Calculated properties

| Formula | Space group | Method | Volume [Å³/atom] |
|---|---|---|---|
| PtRh$_{2}$O$_{5}$ | C2/c | HSE06 | 10.8 |